Simulation summary

HSE06+SOC run on AlPSb (Sb fraction 0.3125)/AlPSb (Sb fraction 0.5625) heterojunction, pseudomorphic on InP(001) (remark: the electron barrier from the first layer into the second and hole barrier from the first layer into the second missed their lab checks) finished: electron barrier from the first layer into the second = 0.276 eV